GGA-PBEsol gives PbCdSTe in R3m a ΔE$_{f}$ of -0.4 eV atom⁻¹.
MACE-MPA-0 (machine-learned potential) predicts that the nickel molybdenum arsenide NiMoAs$_{2}$ in P6$_{3}$/mmc has a ΔE$_{f}$ of -0.3 eV atom⁻¹.
GGA-PBEsol gives HfInN2 in P4/nmm (4 + 4 superlattice) a ΔE$_{f}$ of -0.8 eV atom⁻¹.
GGA-PBEsol gives the barium strontium magnesium sulfide Ba$_{2}$SrMgS$_{4}$ in P2/m a ΔE$_{f}$ of -1.9 eV atom⁻¹.
GGA-PBEsol gives niobium arsenide in I4$_{1}$md a ΔE$_{f}$ of -0.8 eV atom⁻¹.
r2SCAN+SOC gives the hafnium indium gallium carbide Hf$_{4}$InGaC$_{2}$ in R$\bar{3}$m (superlattice with 2/2 periodicity) (remark: doubtful: it includes the strain energy of another functional's geometry) a ΔE$_{f}$ of -0.8 eV atom⁻¹.
rev-vdW-DF2 predicts that the hafnium zirconium tin sulfide HfZrSn$_{2}$S$_{8}$ in P2$_{1}$/m (superlattice with 2/2 periodicity) has a ΔE$_{f}$ of -1.0 eV atom⁻¹.
HSE gives SnSr$_{6}$SiO$_{2}$ in P4/mmm (superlattice with 1/1 periodicity) a ΔE$_{f}$ of -1.5 eV atom⁻¹.
LDA predicts that the Y-Pt-Al compound Y$_{2}$PtAl in Amm2 (remark: doubtful: it includes the strain energy of another functional's geometry) has a ΔE$_{f}$ of -0.8 eV atom⁻¹.
PET-OMat-S (machine-learned potential) gives Hf2ZrTaW4Si4 in Amm2 (1 + 1 superlattice) a ΔE$_{f}$ of -0.4 eV atom⁻¹.
PET-OMat-S+D3(BJ) (machine-learned potential) predicts that the strontium cerium zirconium nitride Sr$_{2}$CeZrN$_{4}$ in P2/m (superlattice with 1/1 periodicity) has a ΔE$_{f}$ of -1.4 eV atom⁻¹.
r2SCAN+rVV10 gives Sr2FeCuO4 in C2/m (2 + 2 superlattice) (remark: not the ground state; doubtful: it includes the strain energy of another functional's geometry) a ΔE$_{f}$ of -2.1 eV atom⁻¹.
HSE predicts that Na$_{4}$SiGeO$_{6}$ in Cm (superlattice with 2/2 periodicity) has a ΔE$_{f}$ of -2.2 eV atom⁻¹.
Measurements on NbCo2 (Fd-3m) find a formation enthalpy of -13.7 kcal/mol, or -0.198 eV/atom (298 K). TM gives the Nb-Co compound NbCo$_{2}$ in Fd$\bar{3}$m a ΔE$_{f}$ of -0.2 eV atom⁻¹.
GGA-PBEsol gives the hafnium zirconium titanium nitride HfZrTi$_{2}$N$_{4}$ in P2/m a ΔE$_{f}$ of -1.9 eV atom⁻¹.
OFR2 gives Ir4In3Pb3 in P2/m (1 + 1 superlattice) (remark: doubtful: it includes the strain energy of another functional's geometry) a ΔE$_{f}$ of 0.0 eV atom⁻¹.